Simulation summary

Calculations on Cl_{Se} in Po2Bi2Se (space group R-3m) (1-in-7 replacement) with HSE06+D3(BJ) yield a calculated HOMO-LUMO energy gap ΔE_HL of 0.000 eV.
Calculations on neutral V_{Nb} in Dion–Jacobson layered perovskite Nb2BiCsO7 (44-site supercell, all Δμ = 0 relative to the elemental phases) with r²SCAN yield a formation energy of 13.0 eV.